Q: What does PBEsol give for Cd1 Mg3 O4 (space group Cmmm, #65) (under 10 GPa)?
A: The lowest q = 0 optical phonon frequency ν_opt (minus sign if imaginary) is 159.8 cm-1, the direction-averaged lattice contribution to the thermal conductivity at room temperature is 13.97 W m⁻¹ K⁻¹ and the orientation-averaged phonon thermal conductivity at room temperature for isotopically pure material is 14.58 W m⁻¹ K⁻¹.

Task: estimate the r²SCAN result for B2 Ba1 Mg1 S6 Sr1 (space group Cm, #8) (-1% isotropic strain within the (100) plane).
Answer: lowest q = 0 optical phonon frequency ν_opt (minus sign if imaginary) -45.65 cm-1, average high-frequency dielectric constant 4.713 and n∞ (orientational average) 2.171

Task: estimate the HISS result for Br5 P1 Rb2 (space group I4mm, #107).
Answer: lowest q = 0 optical phonon frequency ν_opt (minus sign if imaginary) 28.37 cm-1

Q: What does r²SCAN give for Cu1 Pt1 Sc1 Zn1 (space group F-43m, #216)?
A: The lowest q = 0 optical phonon frequency ν_opt (minus sign if imaginary) is 94.98 cm-1.

Task: estimate the PBEsol result for C1 Ge1 Si10 (space group P3m1, #156) (+1.5% (11-20) biaxial strain, out-of-plane dimension fixed) (remark: doubtful: differences from other cells or methods may come from unequal k-meshes, smearings or other settings).
Answer: lowest q = 0 optical phonon frequency ν_opt (minus sign if imaginary) 65.08 cm-1

Q: What does r²SCAN give for Ba1 Ni2 Sc1 Si2 (space group P4mm, #99)?
A: The lowest q = 0 optical phonon frequency ν_opt (minus sign if imaginary) is 96.13 cm-1.

Q: What does r²SCAN+D3(BJ)-ATM give for ZnAl4As4S (space group R3m)?
A: The lowest q = 0 optical phonon frequency ν_opt (minus sign if imaginary) is 53.07 cm-1, the average high-frequency dielectric constant is 7.615 and the n∞ (orientational average) is 2.760.

Task: estimate the PET-OMAD-S (machine-learned potential) result for H1 Li1 Te1 (space group Ama2, #40) (remark: doubtful: it relaxed to a cell whose proportions differ from the given one's by over 8%).
Answer: lowest q = 0 optical phonon frequency ν_opt (minus sign if imaginary) 50.99 cm-1